Computed values

Q: What does DFT (r2SCAN) give for the (100) surface plane of CaCu₂GeSe₄ (space group #121) (film thickness 6.1 Å)?
A: The electron affinity is 3.7 eV.